Formula  Symmetry  System  Theory  Remark  Result
trigonal Ti₃CN₂  P3̄m1  -  PET-OMAD-S (machine-learned potential)  -  VRH shear modulus G 175.6 GPa; VRH Young's modulus 431.1 GPa; elastic stiffness coefficient c11 489.8 GPa; elastic stiffness coefficient c12 140.4 GPa; elastic stiffness coefficient c13 164.7 GPa; elastic stiffness coefficient c33 457.2 GPa
rhombohedral ScAlO₃  R32  +2.4% axial strain in the [0001] direction  GGA-PBE  -  computed E_gap 4.4 eV
Bi₂ScIn₃Sb₂Te₁₂  -  two-dimensional (2D) nanosheet, both in-plane lattice constants changed by -1.5%  GGA-PBE  -  computed E_gap 0.2 eV
rhombohedral PbSnTe₂  R3̄m  -  GGA-PBEsol  -  min. optical phonon freq. at Γ (imag. as negative) 38.25 cm-1
rhombohedral SnC₃Si  R3m  -  mBJ  -  computed E_gap 0.5 eV
monoclinic BaGa₂O₄  Cc  -  MACE-MPA-0 (machine-learned potential)  -  bulk modulus B0 72 GPa
Pt2Mg3  P63/mmc  -  PET-OMAD-S (machine-learned potential)  -  V/N 20 Å^3/atom
cubic Cs₂NaBiI₆  Fm3̄m  under biaxial strain of -0.75% in the (111) plane  HSE06@PBE  -  computed E_gap 3.0 eV
cubic SrPb₂TeO₆  Fm3̄m  -  r²SCAN  -  V/N 15 Å^3/atom
rhombohedral ScAl₃O₆  R3  -  r²SCAN  -  computed Eg^dir 5.875 eV
CaTl2Si2  P4mm  +1% biaxial strain in the (110) plane, other dimensions held  GGA-PBEsol  -  strain energy Es 1.385 meV atom⁻¹; mean biaxial stress (tension positive) 0.779 GPa
CoNiSi4  Imma  -  r²SCAN  -  V/N 13 Å^3/atom
trigonal Hf₃TiAl₂C₂  P3̄m1  under biaxial strain of +1.5% in the (0001) plane, other dimensions fixed  GGA-PBEsol  -  computed E_gap 0.0 eV
orthorhombic LuCrO₃  -  under 3 GPa pressure  PET-OMat-S+D3(BJ) (machine-learned potential)  not the ground state; without LO-TO splitting  ω_max(Γ) 686 cm-1
AuBe5-type HfNi₅  -  -  SCAN  -  near-Fermi-level density of states (DOS, window half-width ≈ 0.2 eV) 0.655 states/eV per atom
LaLuTaNbO8  P2  +1% biaxial strain in the (010) plane  GGA-PBEsol  -  V/N 13 Å^3/atom
rock-salt ScP  Fm3̄m  -  GGA-PBEsol  -  DOS at the Fermi level 0.126 states/eV per atom
rhombohedral Li₂TaNbO₆  R3  under biaxial strain of -1.5% in the (0001) plane  HSE06@PBE  -  computed Eg^dir 5.508 eV
Sr2NBr  R-3m  on the lattice of Ba2NBr  HSE06@PBE  -  computed E_gap 2.3 eV
In3GaSe3S  P3m1  -  LDA  -  min. optical phonon freq. at Γ (imag. as negative) 15.92 cm-1
trigonal In₂Ga₄P₃As₃  P3m1  -  PET-OMat-S (machine-learned potential)  without LO-TO splitting  ω_max(Γ) 343 cm-1
Ge2Sc4Se3Te5  R3m  -  rev-vdW-DF2  -  calculated density 5.058 g/cm³; mean NN distance 2.740 Å; length of lattice vector a 3.832 Å; lattice parameter c 92.92 Å; mean first-shell distance at the Sc site 3.156 Å
rhombohedral YGa₄N₅  R3̄m  -  PET-MAD-S 1.6 (machine-learned potential)  without LO-TO splitting  ω_max(Γ) 687 cm-1
HgZnTe2  P3m1  -0.75% biaxial strain in the (0001) plane  GGA-PBE  -  V/N 33 Å^3/atom